When Sr2BiScO6 (Fm-3m) is calculated with HSE06, the calculated band gap is 3.9 eV.
We ran r2SCAN on Mg2IrGa6 (P-3m1) and found that its DOS at the Fermi level is 0.27 per eV per atom.
When CsNpSeS (P-3m1) is calculated with r2SCAN+rVV10, the average volume of cesium atoms by Bader partitioning is 37.2 Å^3, the average volume of neptunium atoms by Bader partitioning is 22.2 Å^3, the average volume of selenium atoms by Bader partitioning is 36.3 Å^3 and the average volume of sulfur atoms by Bader partitioning is 32.6 Å^3.
We ran r2SCAN+rVV10 on Ba2AuTe2F2 (P-4m2) and found that its density of states at the Fermi level with spin-orbit coupling is 0.40 per eV per atom.
When Na2AgOsCl8 (P2/m) is calculated with r2SCAN+rVV10, the largest spin magnetic moment in an atom-centered sphere is 1.37 μB.
We ran r2SCAN+rVV10 on C7H3ClN4 (P2_1/c) and found that its shortest H–N distance is 1.03 Å, its shortest C–H distance is 1.08 Å, its shortest C–N distance is 1.16 Å, its d_NN(C–C) is 1.37 Å and its shortest C–Cl distance is 1.72 Å.
We ran r2SCAN on Ca2Rh4Sb3As (P-4m2) and found that its n(Rh 4d) per atom summed over filled states is 8.5, its mean energy of the filled rhodium 4d states measured from the Fermi level is -2.77 eV, its n(Sb 5s) per atom summed over filled states is 1.6, its mean energy of the filled antimony 5s states measured from the Fermi level is -10.28 eV, its n(Sb 5p) per atom summed over filled states is 3.5 and its mean energy of the filled antimony 5p states measured from the Fermi level is -3.91 eV.
We ran r2SCAN+rVV10 on Rb2AgAsS4 (Fddd) and found that its calculated minimum direct band gap is 2.09 eV.
When HoYSe2Br2 (Pmm2) is calculated with r2SCAN+rVV10 shifted to the HSE06 gap, the static refractive index n(0) is 2.21, the electronic part of the relative permittivity (ε_el) is 4.91, the real part of the complex refractive index at 589 nm is 2.33, the long-wavelength refractive-index anisotropy is 0.181, the Δn at 589 nm is 0.247 and the Abbe number is 14.
We ran r2SCAN on La2Ni16In (R3m) and found that its volume per atom is 13 Å³ per atom.
We ran r2SCAN on Ni3Cu (Pmmn) (remark: metallic, and in good metals electrons carry most of the heat) and found that its bulk/shear modulus ratio is 2.53, its longitudinal wave speed c_L is 5.80 km/s, its transverse acoustic velocity is 2.95 km/s, its mean sound velocity v_m is 3.31 km/s, its θ_Debye is 446 K and its minimum lattice contribution to the thermal conductivity is 1.3 W/(m·K).
We ran r2SCAN on RhPdCuSb (F-43m) and found that its ε_2^inter(3 eV) is 9.7 and its ε_2^inter(5 eV) is 7.6.